Task: estimate the MGGAC result for a neutral Sc vacancy (13-fold site) in Sc4RuAg3 (P4/mmm) (32-atom cell).
Answer: density of states within about 0.4 eV of the Fermi level 0.773 states/eV per atom